First-principles data

## BN [P63mc], wurtzite structure, in shear on (0001) along [1-100], other stresses relaxed
r2SCAN results
strain normal to the plane (at 21% shear strain): 1.1 %
strain normal to the plane (at 24.5% shear strain): 1.4 %